{"formula": "MnP-type RhSi(011) slab in which one Rh atom 0.8 Å below the Si-terminated surface is replaced by Ir", "case": "axis convention b < a < c", "xc": "rev-vdW-DF2", "Δz of Ir from the topmost clean-surface atoms (positive outward) [Å]": -0.78, "shift of Ir from its lattice site [Å]": 0.01, "nearest-neighbor Ir–Si distance [Å]": 2.39, "nearest-neighbor Ir–Rh distance [Å]": 2.81, "Ir Bader charge [e]": -1.23, "maximum relaxation distance of any host atom [Å]": 0.02}
{"formula": "single Ir-for-Ti substitution 1.1 Å under the mixed Si–Ti termination of Ti5Si3(0001)", "xc": "rev-vdW-DF2", "Δz of Ir from the topmost clean-surface atoms (positive outward) [Å]": -1.26, "shift of Ir from its lattice site [Å]": 0.13, "nearest-neighbor Ir–Si distance [Å]": 2.46, "nearest-neighbor Ir–Ti distance [Å]": 2.57, "Ir Bader charge [e]": -1.48, "maximum relaxation distance of any host atom [Å]": 0.20}